rVV10 run on orthorhombic Ta3C2N (Ama2, orthorhombic) (remark: doubtful: it includes the strain energy of another functional's geometry) finished: ΔE_mix vs. P-62m TaN and P-62m TaC = -40.42 meV/atom